Simulation summary

- cubic InP in F-43m, geometry: r2SCAN-rVV10: r2SCAN0 calculated VBM–CBM gap 2.27 eV [observed: band gap 1.34 eV (298 K)]